DFT results

AgAuIn2Te4 (Fmm2) by hybrid DFT (HSE06) (remark: doubtful: it includes the strain energy of another functional's geometry) => energy of mixing ΔE_mix (reference states: AuInTe2 and AgInTe2, both in space group I-42m) -5.179 meV/atom
Pt3Cd (Pm-3m, #221), +1.6% (001) biaxial strain by DFT (r2SCAN) (remark: without LO-TO splitting) => highest-frequency Γ mode without LO–TO splitting 186 1/cm